First-principles data

Crystal & Symmetry & Case & Method & ΔE vs. the undeformed cell [meV per atom] & Tension-positive uniaxial stress [GPa] \\
\hline
Sn$_4$SSe$_3$ & C2/m & [001] axis strained uniaxially by -0.8% & optB86b-vdW & 0.311 & -0.453 \\